Computed values

When InPdZr6 (#200) is calculated with WC, the density of states within about 0.2 eV of the Fermi level is 1.189 states/eV per atom.
When Al2InP2As (#8) is calculated with r²SCAN (remark: without LO-TO splitting), the highest zone-center phonon is 440 cm-1.
When Cd3Mg3Se5Te (#156) (-2.4% uniaxial strain along [0001]) is calculated with HSE06, the mean transverse strain is 0.738 %.
We ran PET-OMat-S+D3(BJ) (machine-learned potential) on VNO2F6 (#65) and found that its shear modulus (Hill average) is 10.91 GPa, its Young's modulus (Hill average) is 27.47 GPa and its Poisson's ratio (Hill average) is 0.259.
We ran r²SCAN on SnTiTe (#129) and found that its volume is 22.5 Å³/atom.
When InLa2Ge (#123) is calculated with WC, the volume is 27.5 Å³/atom.
We ran GGA-PBEsol on Pd2YMg (#123) and found that its bulk modulus is 100 GPa.
When PbSiN2 (#122) is calculated with GGA-PBEsol (remark: without LO-TO splitting), the highest zone-center phonon is 949 cm-1.